Q: What does r2SCAN+rVV10 give for Na2MgH4 (space group I4/mmm)?
A: The net magnetic moment is 0.00 μB per atom.

Task: estimate the r²SCAN result for TiTaRu2 (space group Fm-3m).
Answer: net magnetic moment 0.00 μB per atom